Formula; Space group; System; Method; Remark; Surface energy per unit area [J m-2]
Hg₃AsF₆ (202̄1) surface; P3̄1m, no. 162; -; r2SCAN+rVV10; -; 0.37
MoLiRbO₄ (010) surface; Cc, no. 9; -; r2SCAN; -; 0.39
ordered Hg₀.₅Cd₀.₅Te (011̄5) surface; R3m, no. 160; -; r2SCAN+rVV10; may be polar; 0.39
BeNi₄Co (001) surface; P4/mmm, no. 123; -; r2SCAN; -; 2.52
SnTi₂CaO₆ (001) surface; Pmn2₁, no. 31; -; r2SCAN; -; 0.88
In₄Hg₂Rb (111) surface; I4/mmm, no. 139; -; r2SCAN+rVV10; perhaps lowered by a distortion; 0.37
BaMg5Au2; Immm; (103) surface; r2SCAN; -; 0.65
Sc₃BiTe₂ (011̄5) surface; R3̄m, no. 166; -; r2SCAN; -; 0.67